First-principles data

PW6B95-D3(BJ)//ωB97X-D3(BJ) run on gas-phase protolysis MoO2Cl2 + (CH3)3CNH2 → MoO2((CH3)3CNH)Cl + HCl (remark: the same calculation in ωB97M-V missed its lab check on transition metals' reaction enthalpies) finished: molar reaction enthalpy Δ_rH at T = 298 K = 14.8 kJ mol⁻¹